* Hg2Cd2Se2TeS (Cmm2): MACE-MPA-0+D3(BJ) (machine-learned potential) E_mix (ref. HgCdSeTe and HgCdSeS, both Pmm2) 8.590 meV/atom